DFT results

TaGe (F-43m) by vdW-DF-cx => electronic density of states near the Fermi level (within about 0.2 eV) 0.810 states/eV per atom, mean Fermi speed 3.873 10⁵ m/s, stiffness matrix element C11 110.5 GPa, stiffness matrix element C12 97.05 GPa, stiffness matrix element C44 -11.27 GPa
CaGa2 (P63/mmc), pressure: 2 GPa by r²SCAN => electronic density of states near the Fermi level (within about 0.2 eV) 0.084 states/eV per atom
Al6FeMo (C2/m), biaxial ε∥ = -2.4%, (100) plane by GGA-PBEsol => electronic density of states near the Fermi level (within about 0.2 eV) 0.546 states/eV per atom, strain energy per atom 16.21 meV/atom, mean in-plane stress σ∥ (positive = tensile) -7.889 GPa
PtS4Ta (P2/m) by GGA-PBE => electronic density of states near the Fermi level (within about 0.2 eV) 0.557 states/eV per atom
HgSnSe3 (P3m1), +1.2% uniaxial strain along [11-20] by PBEsol+D3(BJ) => electronic density of states near the Fermi level (within about 0.2 eV) 0.518 states/eV per atom
hafnium(IV) selenide (Fm-3m) by LDA => electronic density of states near the Fermi level (within about 0.2 eV) 0.307 states/eV per atom, mean Fermi speed 5.674 10⁵ m/s
CRuS (Pmn21), biaxial ε∥ = -3.6%, (100) plane by GGA-PBE => electronic density of states near the Fermi level (within about 0.2 eV) 0.312 states/eV per atom, strain energy per atom 53.34 meV/atom, mean in-plane stress σ∥ (positive = tensile) -20.26 GPa
C3Nb3Y (P-6m2), biaxial ε∥ = -1.5%, (0001) plane by GGA-PBE => electronic density of states near the Fermi level (within about 0.2 eV) 0.608 states/eV per atom, strain energy per atom 6.818 meV/atom, mean in-plane stress σ∥ (positive = tensile) -4.750 GPa
SSeSn2Te2 (P3m1) by TPSS => electronic density of states near the Fermi level (within about 0.2 eV) 0.426 states/eV per atom
W2GeSi3 (Cm), +2% uniaxial strain along [001] by LDA => electronic density of states near the Fermi level (within about 0.2 eV) 0.127 states/eV per atom
Ag2Ni3Sn2 (C2/m) by revPBE => electronic density of states near the Fermi level (within about 0.2 eV) 0.640 states/eV per atom
L12 Ga3Sc (Pm-3m) by r²SCAN => electronic density of states near the Fermi level (within about 0.2 eV) 0.397 states/eV per atom, mean Fermi speed 7.135 10⁵ m/s, Hill shear modulus 42.02 GPa, Young's modulus (Voigt–Reuss–Hill average) 107.6 GPa, stiffness matrix element C11 146.2 GPa, stiffness matrix element C12 49.67 GPa
TaNb3C4 (Pmmm) by GGA-PBE => electronic density of states near the Fermi level (within about 0.2 eV) 0.346 states/eV per atom
AlRu (Pm-3m), on the lattice of ZrRu by RPBE => electronic density of states near the Fermi level (within about 0.2 eV) 1.183 states/eV per atom, mean Fermi speed 3.968 10⁵ m/s
Au3Pd4Sn2 (P-3m1) by GGA-PBEsol (remark: doubtful) => electronic density of states near the Fermi level (within about 0.2 eV) 0.712 states/eV per atom
Ru2N (R-3m) by LAK => electronic density of states near the Fermi level (within about 0.2 eV) 1.065 states/eV per atom, mean Fermi speed 4.235 10⁵ m/s
hexagonal close-packed columbium by GGA-PBEsol => electronic density of states near the Fermi level (within about 0.2 eV) 1.335 states/eV per atom, mean Fermi speed 5.073 10⁵ m/s
GaSn3 (Fm-3m), at 6 GPa by GGA-PBEsol (remark: doubtful) => electronic density of states near the Fermi level (within about 0.2 eV) 0.584 states/eV per atom, mean Fermi speed 11.15 10⁵ m/s
Al2Si2Sr (P-3m1), pressure: 6 GPa by RPBE => electronic density of states near the Fermi level (within about 0.2 eV) 0.138 states/eV per atom
Ge3Sn (R3m), uniaxial [11-20] strain of -1.5%, laterally clamped by GGA-PBEsol => electronic density of states near the Fermi level (within about 0.2 eV) 0.062 states/eV per atom, strain energy per atom 2.097 meV/atom, uniaxial stress (+ tensile, − compressive) -1.676 GPa
HfO4W (P4/mmm), uniaxially strained by +0.75% along [001] by WC => electronic density of states near the Fermi level (within about 0.2 eV) 0.728 states/eV per atom
Ge3Si2Sn3 (P3m1) by SCAN => electronic density of states near the Fermi level (within about 0.2 eV) 0.048 states/eV per atom
CoSi2V (Pmmm) by GGA-PBEsol => electronic density of states near the Fermi level (within about 0.2 eV) 0.833 states/eV per atom, mean Fermi speed 2.097 10⁵ m/s
B2 LaMg (Pm-3m), +0.5% biaxial strain in the (110) plane by GGA-PBEsol => electronic density of states near the Fermi level (within about 0.2 eV) 1.056 states/eV per atom, mean Fermi speed 3.425 10⁵ m/s, strain energy per atom 0.455 meV/atom, mean in-plane stress σ∥ (positive = tensile) 0.400 GPa